Compound	Symmetry	System	Functional	Remark	Result
GST124	R3m	Ru on the Ge site (Ru<sub>Ge</sub>), 1 in 4	r²SCAN	-	calculated HOMO-LUMO gap 0.000 eV
RuRh<sub>4</sub>	I4/m	(001) face, 3.8 Å film	GGA-PBEsol	-	surface energy σ 2.96 J/m²
Cd<sub>2</sub>HgSeTe<sub>2</sub>	C2	neutral Hg on the Te site (Hg<sub>Te</sub>), 24-atom cell	DFT-LDA	-	calculated HOMO-LUMO gap 0.000 eV
VPtAl2	P4/mmm	-	GGA-PBEsol	doubtful: the average over energy may be far from the value at the Fermi level itself, and can even change the other way	density of states N(E) averaged over approximately E<sub>F</sub> ± 0.4 eV 0.750 states/eV per atom
Ba<sub>2</sub>SeTe	Pmmn	(010) face, 6.8 Å film	SCAN+rVV10	-	calculated band gap 2.21 eV
A15 triniobium tin	Pm-3n	-	DFT-LDA	-	density of states N(E) averaged over approximately E<sub>F</sub> ± 0.4 eV 1.185 states/eV per atom
Pd<sub>7</sub>AlGe<sub>2</sub>	I4/mmm	(100) face, 8.0 Å film	r²SCAN	-	surface energy σ 1.36 J/m²
In<sub>5</sub>Ga<sub>3</sub>Te<sub>2</sub>Se<sub>6</sub>	Cm	sheet, 1 layer	rVV10	-	E<sub>vac</sub> − E<sub>CBM</sub> 4.56 eV
PdHg	P2<sub>1</sub>3	(001) face, 13.0 Å film	BLYP	-	density of states N(E) averaged over approximately E<sub>F</sub> ± 0.2 eV 0.281 states/eV per atom
CsRbMgSn	Amm2	-	TM	-	calculated HOMO-LUMO gap 0.196 eV
MgSc<sub>3</sub>In<sub>2</sub>	P4/mmm	(110) face, 7.5 Å film	SCAN+rVV10	doubtful: it includes the strain energy of another functional's geometry	surface energy σ 1.29 J/m²
Ga<sub>6</sub>Sn	P4/nbm	(101) face, 7.1 Å film	HSE	-	density of states N(E) averaged over approximately E<sub>F</sub> ± 0.2 eV 0.294 states/eV per atom